Calculated properties

NiGaSn (space group F-43m); DFT (PBEsol); density 8.02 g/cm³; energy above competing phases 37 meV/atom; states at Fermi level 0.34 per eV per atom
Sc6MgNi2 (space group Immm); r2SCAN, for the best-conducting or the mean polarisation (remark: above a zero of ε1 at 1.92 eV that is too damped to count); energy of the lowest plasmon for the best-conducting or the mean polarisation 12.76 eV